Calculated properties

With HSE06, we obtain for tetragonal AlGeAsO6 (P4_2nm) a computed bandgap of 3.93 eV.
With HSE06, we obtain for trigonal Ca2La2Mn2O9 (P321) (remark: the magnetic order is undecided) a largest site-resolved magnetic moment of 2.52 Bohr magnetons, a μ_0M_s of 0.12 T and an energy gain of the FM state over the most stable alternative spin configuration of -2.5 meV per magnetic atom.
Calculations on half-Heusler LiMgSb (F-43m) with r²SCAN+rVV10 yield an enthalpy of formation of -0.47 eV/atom.
Calculations on monoclinic ZnAlSiN3 (P2_1) with r2SCAN yield an enthalpy of formation of -1.18 eV/atom.